Computed values

r²SCAN gives MoKAsO6 in Ima2, #46 (spin polarization neglected) an E_form of -1.85 eV/atom.
r2SCAN+rVV10 gives CsI3Br3 in P1, #1 an E_form of -0.62 eV/atom.
r2SCAN+rVV10 predicts that Ti2Cu2CsTe8 in Cm, #8 has an E_form of -0.60 eV/atom.
optB86b-vdW predicts that HfH2Br2 in P-3m1, #164 has an E_form of -0.77 eV/atom.
r²SCAN gives PdNiSc2 in Fm-3m, #225 an E_form of -0.67 eV/atom.
r²SCAN gives CeBaCs2O4 in C2/m, #12 an E_form of -2.61 eV/atom.
r2SCAN+rVV10 predicts that Hg3PClF5 in Cm has an E_form of -1.78 eV/atom.
r²SCAN gives InHgBa in Imm2, #44 an E_form of -0.63 eV/atom.
r2SCAN+rVV10 gives Ag2CdTeI2 in Pmn21 an E_form of -0.34 eV/atom.
r²SCAN gives Ru2LaP2 in I4/mmm, #139 an E_form of -1.14 eV/atom.
r²SCAN predicts that TcReTi in P-3m1, #164 has an E_form of -0.37 eV/atom.
r2SCAN+rVV10 predicts that TlPd in P6/mmm, #191 has an E_form of -0.24 eV/atom.
GGA-PBEsol predicts that In2PdTe3 in Immm, #71 has an E_form of -0.29 eV/atom.
optB86b-vdW gives MoO2Br2 in Cc an E_form of -1.36 eV/atom. In the lab, MoO2Br2 (phase not stated) shows a formation enthalpy of -150.4 kcal/mol (298 K).
r2SCAN+U gives CoAg2LiF6 in C2/m, #12 an E_form of -2.00 eV/atom.
HSE gives TiSrN2 in P4/nmm, #129 an E_form of -1.46 eV/atom.